crystal, symmetry, theory, computed band gap indirectness (E_dir − E_g) from the optimally tuned hybrid [eV]
TlCu3In6SiTe13, P1, "an optimally tuned hybrid (PBE-based, with a spin-orbit correction)", 0.08
2H-WSe2, P6_3/mmc, "an optimally tuned hybrid (PBE-based, with a spin-orbit correction)", 0.31